r2SCAN+rVV10 run on bare amorphous InGaZnO4, etch step (*Br)(*OH)GaBr2 → the surface without it + GaBr3(g) (GaBr3 leaving; once the site has reacted with 3 HBr), at the Ga that starts bonded to O at 1.93, Br at 2.28, Br at 2.28 and Br at 2.39 Å, whose 1.93 Å bond breaks, 1.16 nm² cell (remark: it's only for a move to another site; one patch of a glass that a learned potential made; the saddle may be that of another motion; charges from the smooth valence density) finished: partial charge (Bader) on the reacting zinc at the transition state = 1.31 e, partial charge (Bader) on the reacting oxygen at the transition state = -1.27 e, partial charge (Bader) on the reacting gallium at the transition state = 1.34 e, partial charge (Bader) on the reacting bromine at the transition state = -0.43 e
r2SCAN+rVV10 run on fluorinated wurtzite ZnO(10-10) with 11.9 F per nm², etch step HF(g) → F (on 3 Zn) + H (on 1 O), with the surface's O-Zn parted (HF splitting its H-F bond, starting over Zn and O), cell area 1.34 nm² (remark: the saddle covers only a later part of the step; the surface is metastable, as it has a lower form; charges from the smooth valence density) finished: partial charge (Bader) on the reacting zinc at the transition state = 1.37 e, partial charge (Bader) on the reacting oxygen at the transition state = -1.28 e, partial charge (Bader) on the reacting fluorine at the transition state = -0.77 e, partial charge (Bader) on the reacting hydrogen at the transition state = 0.69 e